First-principles data

Calculations on the etch step (*N)2SiF2 + CHF3(g) → (*N)SiF3 + *N(CHF2) (CHF3 breaking the Si-N back bond; once the site has reacted with 1 HF; the site also has a dative bond to *NH2) on β-Si₃N₄(0001) slab capped with 6.0 NH₂/nm² and 6.0 NH/nm² (simulation box with 1.50 nm² in-plane area) with RPBE//r2SCAN+rVV10 (remark: not checked against measurements) yield a binding energy of the reactant to the surface (negative if bound) of -0.04 eV and an E(product) − E(separated reactants) of 1.65 eV.
Calculations on the reaction GeCl2(g) + H* → GeHCl2* (insertion in a surface bond) at a surface Ge atom on H-covered Ge(001)-2×1 (2.56 nm² cell) with HSE06-D3(BJ)//r2SCAN+rVV10 (remark: not checked against measurements) yield a binding energy before reaction (negative if bound) of -0.87 eV and an energy of the product relative to the separated reactants of -1.30 eV.
With RPBE//r2SCAN+rVV10, we obtain for the reaction O-Ta(OEt)4* + H2O → O-Ta(OH)(OEt)3* + EtOH (co-reactant's ligand exchange; following O-H* + Ta(OEt)5 → O-Ta(OEt)4* + EtOH; the grafted Ta is bonded to one O and one OH of the surface) on SiO₂(101) (α-cristobalite, 4.9 single silanols/nm²) (simulation box cross-sectional area: 1.63 nm2) (remark: not checked against measurements) an initial-state adsorption energy ΔE_ads (negative if energetically favourable) of -0.35 eV, a reaction energy from separated reactants to separated products of -0.03 eV, a net energy change from isolated reactants to isolated products at the most favorable site examined of -0.22 eV, a ΔE_rxn from separated reactants to products still adsorbed on the surface of -0.27 eV and an energy change on desorption of the product molecule (adsorbed → gas) of 0.24 eV.
With r2SCAN+rVV10, we obtain for the reaction O-Hf(NEtMe)3* + H2O → O-Hf(NEtMe)2(OH)* + HNEtMe (co-reactant's ligand exchange; following O-H* + Hf(NEtMe)4 → O-Hf(NEtMe)3* + HNEtMe; the grafted Hf is bonded to two O of the surface) on amorphous InGaZnO₄ surface with an OH density of 6.9 nm⁻² (slab model with a 1.16 nm² lateral cell) (remark: not checked against measurements; one patch of a glass that a learned potential made; the reference surface relaxed to a lower form) a binding energy before reaction (negative if bound) of -0.95 eV, a reaction energy from separated reactants to separated products of -0.29 eV, a reaction energy for the lowest-energy site found, between separated reactants and separated products of -0.78 eV, a reaction energy to the adsorbed product state, referenced to the separated reactants, before desorption of -1.29 eV and an energy needed to release the adsorbed product into the gas phase of 1.00 eV.
With ωB97M-V//r2SCAN+rVV10, we obtain for the ligand transfer F* + SiCl2(CH3)2 → Cl* + SiFCl(CH3)2, which hands Cl to a top Ga atom (originally bonded to 5 F) on amorphous GaF₃ (periodic surface cell, 1.39 nm² in area) (remark: not checked against measurements; one site of one small amorphous model) an initial-state adsorption energy E_ads (negative values indicate binding) of -0.61 eV, a reaction energy from the separated reactants to the separated products of -0.86 eV, a reaction energy to the adsorbed products, referenced to the separated reactants, excluding desorption of -1.27 eV and an energy of the desorbed gaseous product relative to its adsorbed state of 0.41 eV.
Calculations on the etch step CH2F2(g) → CH2 (on 2 O) + 2 F (each on 1 Ti), with the surface's Ti-O and Ti-O parted (CH2F2 breaking its C-F bond) on pristine (001) facet of anatase TiO₂ (periodic surface cell, 1.28 nm² in area) with ωB97M-V//r2SCAN+rVV10 (remark: not checked against measurements; the surface is metastable, as it has a lower form) yield an initial-state adsorption energy E_ads (negative values indicate binding) of -0.70 eV and an E(product) − E(separated reactants) of -4.29 eV.
Calculations on the reaction AsH3(g) → AsH2* + H* (dissociative adsorption; AsH2 goes to the B atom and H to the Ge atom) at the two atoms of one dimer (bare Ge and bare B) on bare germanium (001) wafer surface, 2×1 reconstructed (slab model with a 2.56 nm² lateral cell) with rev-vdW-DF2//r2SCAN+rVV10 (remark: not checked against measurements) yield a binding energy before reaction (negative if bound) of -0.70 eV, an energy of the product relative to the separated reactants of -1.33 eV and an energy change from the separated reactants to the product, at the best site located of -1.72 eV.
Calculations on the reaction SiHCl3(g) → SiHCl2* + Cl* (dissociative adsorption; SiHCl2 goes to the Ge atom and Cl to the Sn atom) at neighbouring atoms of two dimers in one row (bare Ge and bare Sn) on otherwise H-covered Ge(001) with a (2×1) reconstruction (slab model with a 2.56 nm² lateral cell) with RPBE//r2SCAN+rVV10 (remark: not checked against measurements) yield a binding energy before reaction (negative if bound) of 0.38 eV and an energy of the product relative to the separated reactants of -0.60 eV.
Calculations on the reaction N-H* + TiBr4 → N-TiBr3* + HBr (first ligand exchange) on TiN(111), with a full layer of NH in the places of the next N (slab model with a 0.93 nm² lateral cell) with r2SCAN+rVV10 (remark: not checked against measurements) yield a binding energy before reaction (negative if bound) of -1.24 eV, a reaction energy from separated reactants to separated products of -0.14 eV, a reaction energy for the lowest-energy site found, between separated reactants and separated products of -0.91 eV, a reaction energy to the adsorbed product state, referenced to the separated reactants, before desorption of -0.67 eV and an energy needed to release the adsorbed product into the gas phase of 0.53 eV.
With RPBE//r2SCAN+rVV10, we obtain for the reaction O-H* + Ta(NMe2)5 → O-Ta(NMe2)4* + HNMe2 (first ligand exchange) on hydroxylated monoclinic HfO₂(001) surface with a bridging OH density of 7.6 nm⁻² (slab model with a 1.06 nm² lateral cell) (remark: not checked against measurements) a binding energy before reaction (negative if bound) of 1.00 eV, a reaction energy from separated reactants to separated products of 1.31 eV, a reaction energy for the lowest-energy site found, between separated reactants and separated products of 1.63 eV, a reaction energy to the adsorbed product state, referenced to the separated reactants, before desorption of 2.61 eV and an energy needed to release the adsorbed product into the gas phase of -1.30 eV.
Calculations on the reaction PH2C(CH3)3(g) → PHC(CH3)3* + H* (dissociative adsorption; PHC(CH3)3 goes to the Ga atom and H to the As atom) at the two atoms of one dimer (bare Ga and bare As) on clean GaAs(001)-c(4×4)α surface (central member of a block of dimers, supercell area 1.28 nm²) with r2SCAN+rVV10 (remark: not checked against measurements) yield a binding energy before reaction (negative if bound) of -1.35 eV and an energy of the product relative to the separated reactants of -0.69 eV.
With rev-vdW-DF2//r2SCAN+rVV10, we obtain for the reaction Al(CH3)3(g) + H* → Al(CH3)2* + CH4(g) (exchange with a surface group; the two bonds swap partners) at a surface Si atom on (112̄0) face of 4H-SiC terminated by hydrogen (simulation box cross-sectional area: 1.07 nm2) (remark: not checked against measurements) an initial-state adsorption energy ΔE_ads (negative if energetically favourable) of -0.63 eV, a reaction energy from separated reactants to separated products of -0.25 eV, a ΔE_rxn from separated reactants to products still adsorbed on the surface of -0.42 eV and an energy change on desorption of the product molecule (adsorbed → gas) of 0.17 eV.
With r2SCAN+rVV10, we obtain for the reaction NH3 → NH2* + H* (dissociative adsorption) on 0.5 ML O/W(110) in the (2×1) phase with O in threefold hollows (slab model with a 1.13 nm² lateral cell) (remark: not checked against measurements) a binding energy before reaction (negative if bound) of -1.19 eV and an energy of the product relative to the separated reactants of -1.72 eV.
Calculations on the reaction OH* + H2S → SH* + H2O (surface group's replacement) on hydroxylated wurtzite ZnO(0001) surface with a bridging OH density of 5.6 nm⁻² (slab model with a 1.08 nm² lateral cell) with rev-vdW-DF2//r2SCAN+rVV10 (remark: not checked against measurements; the polar slab has an unscreened field) yield a binding energy before reaction (negative if bound) of -0.30 eV and a reaction energy for the lowest-energy site found, between separated reactants and separated products of -0.62 eV.
Calculations on the reaction NH2N(CH3)2(g) → NH2* + N(CH3)2* (dissociative adsorption; NH2 goes to the N atom and N(CH3)2 to the Ga atom) at two bonded surface atoms (bare Ga and bare N) on clean GaN(101̄0) surface (slab model with a 1.32 nm² lateral cell) with RPBE//r2SCAN+rVV10 (remark: not checked against measurements) yield a binding energy before reaction (negative if bound) of -1.05 eV and an energy of the product relative to the separated reactants of -1.09 eV.
Calculations on the ligand transfer F* + HBr → Br* + HF, which hands Br to a top Al atom (originally bonded to 4 F and 2 O) on amorphous AlOF (periodic surface cell, 1.39 nm² in area) with rev-vdW-DF2//r2SCAN+rVV10 (remark: not checked against measurements; one site of one small amorphous model; the starting site has a lower form) yield an initial-state adsorption energy E_ads (negative values indicate binding) of -0.45 eV, a reaction energy from the separated reactants to the separated products of 0.36 eV, a reaction energy to the adsorbed products, referenced to the separated reactants, excluding desorption of 0.26 eV and an energy of the desorbed gaseous product relative to its adsorbed state of 0.09 eV.
Calculations on the reaction Si-H* + AlEt3 → Si-Et* + AlHEt2 (ligand's swap with surface hydrogen) on hydrogen-passivated Si(100)-2×1 surface with one H bonded to each dimer Si atom (simulation box cross-sectional area: 1.18 nm2) with HSE06-D3(BJ)//r2SCAN+rVV10 with a ωB97M-V cluster correction (remark: not checked against measurements) yield an initial-state adsorption energy ΔE_ads (negative if energetically favourable) of -0.74 eV, a reaction energy from separated reactants to separated products of -0.14 eV, a ΔE_rxn from separated reactants to products still adsorbed on the surface of -0.78 eV and an energy change on desorption of the product molecule (adsorbed → gas) of 0.64 eV.
With r2SCAN+rVV10, we obtain for the ligand transfer F* + SiHCl(CH3)2 → Cl* + SiHF(CH3)2, which hands Cl to the added Zn atom (originally bonded to 5 F) on ZnF2(110) with one added ZnF2 unit (1.65 nm² cell) (remark: not checked against measurements) an initial-state adsorption energy E_ads (negative values indicate binding) of -1.09 eV, a reaction energy to the adsorbed products, referenced to the separated reactants, excluding desorption of -1.50 eV and a reaction energy from the separated reactants to the separated products, in the surface's lowest form found of -0.80 eV.
Calculations on the reaction O-H* + TiCl4 → O-TiCl3* + HCl (first ligand exchange) on hydroxylated MgO(111) at a bridging OH density of 13.1 nm⁻² (slab model with a 0.91 nm² lateral cell) with HSE06-D3(BJ)//r2SCAN+rVV10 (remark: not checked against measurements) yield a binding energy before reaction (negative if bound) of -1.79 eV, a reaction energy from separated reactants to separated products of -2.05 eV, a reaction energy to the adsorbed product state, referenced to the separated reactants, before desorption of -2.55 eV and an energy needed to release the adsorbed product into the gas phase of 0.50 eV.
With rev-vdW-DF2//r2SCAN+rVV10, we obtain for the ligand transfer F* + BCl3 → Cl* + BFCl2, which hands Cl to a top Al atom (originally bonded to 2 O and 2 F; already with 1 Cl in place of as many F) on fluorinated α-Al₂O₃(0001) with 10.2×10¹⁴ F/cm² (periodic surface cell, 1.37 nm² in area) (remark: not checked against measurements; the starting surface has a lower form) an initial-state adsorption energy E_ads (negative values indicate binding) of -0.34 eV, a reaction energy from the separated reactants to the separated products of 0.69 eV, a reaction energy to the adsorbed products, referenced to the separated reactants, excluding desorption of 0.43 eV and an energy of the desorbed gaseous product relative to its adsorbed state of 0.26 eV.
With RPBE//r2SCAN+rVV10, we obtain for the reaction Si2H6(g) → SiH3* + SiH3* (dissociative adsorption; SiH3 goes to the Ge atom and SiH3 to the Ga atom) at the two atoms of one dimer (bare Ge and bare Ga) on otherwise H-covered Ge(001)-2×1 (2.56 nm² cell) (remark: not checked against measurements) a binding energy before reaction (negative if bound) of 0.16 eV and an energy of the product relative to the separated reactants of -0.67 eV.
With RPBE//r2SCAN+rVV10, we obtain for the reaction O-Sn(tBu)(NMe2)2* + H2O → O-Sn(tBu)(NMe2)(OH)* + HNMe2 (co-reactant's ligand exchange; following O-H* + Sn(tBu)(NMe2)3 → O-Sn(tBu)(NMe2)2* + HNMe2; the grafted Sn is bonded to one O of the surface) on hydroxylated In₂O₃ (bixbyite) (111), 3.4 bridging OH/nm^2 (slab model with a 1.78 nm² lateral cell) (remark: not checked against measurements) a binding energy before reaction (negative if bound) of -0.38 eV, a reaction energy from separated reactants to separated products of -0.75 eV, a reaction energy for the lowest-energy site found, between separated reactants and separated products of -0.92 eV, a reaction energy to the adsorbed product state, referenced to the separated reactants, before desorption of 0.01 eV and an energy needed to release the adsorbed product into the gas phase of -0.76 eV.
Calculations on the ligand transfer F* + CCl4 → Cl* + CFCl3, which hands Cl to the added Al atom (originally bonded to 5 F) on α-AlF3(01-12) with one added AlF3 unit (1.92 nm² cell) with r2SCAN+rVV10 (remark: not checked against measurements) yield an initial-state adsorption energy E_ads (negative values indicate binding) of -0.73 eV, a reaction energy from the separated reactants to the separated products of 0.05 eV and a reaction energy to the adsorbed products, referenced to the separated reactants, excluding desorption of 0.64 eV.
With RPBE//r2SCAN+rVV10, we obtain for the ligand transfer F* + Ga(CH3)3 → CH3* + GaF(CH3)2, which hands CH3 to a top Hf atom (originally bonded to 6 F) on amorphous HfF₄ (periodic surface cell, 1.39 nm² in area) (remark: not checked against measurements; one site of one small amorphous model) an initial-state adsorption energy E_ads (negative values indicate binding) of 0.21 eV, a reaction energy from the separated reactants to the separated products of 0.84 eV, a reaction energy to the adsorbed products, referenced to the separated reactants, excluding desorption of 0.17 eV and an energy of the desorbed gaseous product relative to its adsorbed state of 0.68 eV.
Calculations on the reaction AlCl3(g) + H* → AlCl2* + HCl(g) (exchange with a surface group; the molecule's Cl atom bonds to the surface group's H atom, and the rest of the molecule stays on the surface) at a surface N adatom on H-covered 2×2 InN(0001) with adsorbed N adatoms (slab model with a 1.30 nm² lateral cell) with r2SCAN+rVV10 (remark: not checked against measurements) yield a binding energy before reaction (negative if bound) of -3.29 eV, a reaction energy from separated reactants to separated products of 0.22 eV, a reaction energy to the adsorbed product state, referenced to the separated reactants, before desorption of -0.24 eV and an energy needed to release the adsorbed product into the gas phase of 0.46 eV.
Calculations on the reaction InMe3 → InMe2* + Me* (dissociative adsorption) on bare InP(110) (1.47 nm² cell) with ωB97M-V//r2SCAN+rVV10 (remark: not checked against measurements) yield a binding energy before reaction (negative if bound) of -1.35 eV, an energy of the product relative to the separated reactants of -1.55 eV and an energy change from the separated reactants to the product, at the best site located of -1.64 eV.
Calculations on the etch step (*Ge)2(*SiH)Ge• + C2F6(g) → (*Ge)2(*SiH)GeF + CF3(CF2)(g) (the dangling bond taking F from C2F6) on H-terminated Si₀.₅Ge₀.₅(100)-(2×1) with one H per dimer atom (simulation box with 1.22 nm² in-plane area) with HSE06-D3(BJ)//r2SCAN+rVV10 with a ωB97M-V cluster correction (remark: not checked against measurements; one random arrangement of the alloy) yield a binding energy of the reactant to the surface (negative if bound) of -0.20 eV, a reaction energy from separated reactants to separated products of 0.60 eV, an E(adsorbed products) − E(separated reactants) of 0.35 eV and an energy required to desorb the volatile reaction product of 0.26 eV.
With HSE06-D3(BJ)//r2SCAN+rVV10, we obtain for the reaction O-H* + TiCl4 → O-TiCl3* + HCl (first ligand exchange) on hydroxylated monoclinic ZrO2(-111), with 2.3 terminal OH, 2.3 bridging OH and 2.3 H2O per nm² (1.33 nm² cell) (remark: not checked against measurements; includes a rearrangement of the surface; other bonds change too) an initial-state adsorption energy ΔE_ads (negative if energetically favourable) of -2.44 eV.
With ωB97M-V//r2SCAN+rVV10, we obtain for the ligand transfer O* + TiF4 → O-TiF3* + F*, which hands F to a top Ga atom (originally bonded to 3 O) on clean β-Ga₂O₃(010) (periodic surface cell, 1.37 nm² in area) (remark: not checked against measurements; the surface is metastable, as it has a lower form) an initial-state adsorption energy E_ads (negative values indicate binding) of -3.09 eV and an E(product) − E(separated reactants) of -3.15 eV.
Calculations on the reaction MeOH → OMe* + H* (dissociative adsorption) on pristine RuO₂(110) surface (slab model with a 1.18 nm² lateral cell) with RPBE//r2SCAN+rVV10 (remark: not checked against measurements; its electronic state is in doubt; r2SCAN+rVV10's magnetism here may be an artefact) yield a binding energy before reaction (negative if bound) of -0.68 eV and an energy of the product relative to the separated reactants of -0.76 eV.
With RPBE//r2SCAN+rVV10, we obtain for the etch step CF3I(g) → I and CF3, at the surface (CF3I breaking its C-I bond) on ML MoS₂ with 1/16 of its upper-layer S sites vacant (simulation box with 1.40 nm² in-plane area) (remark: not checked against measurements) a binding energy of the reactant to the surface (negative if bound) of 0.20 eV and an E(product) − E(separated reactants) of 1.10 eV.
Calculations on the ligand transfer O* + SiF4 → O-SiF3* + F*, which hands F to a top Sn atom (originally bonded to 5 O) on pristine rutile SnO₂(110) (periodic surface cell, 1.29 nm² in area) with ωB97M-V//r2SCAN+rVV10 (remark: not checked against measurements; sensitive to the slab's thickness) yield an initial-state adsorption energy E_ads (negative values indicate binding) of -1.00 eV, an E(product) − E(separated reactants) of -1.94 eV and a product energy relative to the isolated reactants, at the most favourable site found of -2.02 eV.